When Zr diffusion along the symmetric tilt grain boundary of hcp Ru with boundary plane (11-21) and tilt axis [1-100] is calculated with RPBE (remark: the same calculation in r2SCAN missed its lab check), the substitutional Zr energy relative to the most stable Zr site there is 0.00 eV and the ΔE(Zr_Ru–V_Ru) vs. the lowest-energy Zr configuration there is 1.16 eV.
We ran PBEsol on grain boundary diffusion of Zr along the Σ5 (210)[001] symmetric tilt grain boundary in fcc Rh (remark: the same calculation in r2SCAN missed its lab check) and found that its substitutional Zr energy relative to the most stable Zr site there is 0.00 eV, its ΔE(Zr_Rh–V_Rh) vs. the lowest-energy Zr configuration there is 0.17 eV and its relative energy of the Zr interstitial or interstitialcy, referenced to the most stable Zr state there is 1.08 eV.